Calculated properties

r²SCAN+D3(BJ) run on Pt2STe3 [C2/m], sheet, 1 layer finished: ionization potential = 4.8 eV
r2SCAN meta-GGA run on Ba2MgS2I2 [I4/mmm], (100) surface plane, t_film = 7.4 Å finished: ionization potential = 4.3 eV
DFT (PBEsol) run on ordered In0.75Ga0.25Se0.75S0.25, freestanding sheet (remark: doubtful) finished: ionization potential = 5.9 eV
DFT (PBEsol) run on Sn3GeSi2 [Cm], (010) surface plane, H-terminated 8.5 Å slab finished: ionization potential = 4.5 eV
HSE06 hybrid DFT run on Ca2MgSbBi [Cmc21], (100) surface plane, t_film = 9.4 Å finished: ionization potential = 4.1 eV
DFT (PBEsol) run on In3N2P [Imm2], (100) surface plane, t_film = 3.7 Å finished: ionization potential = 5.4 eV
DFT (PBEsol) run on Rb2PdH2 [I4/mmm], (001) surface, 19.0 Å film finished: ionization potential = 2.0 eV
HSE06+D3(BJ) run on HfZr2S3Te3 [P1], freestanding sheet, N = 3 layers finished: ionization potential = 5.2 eV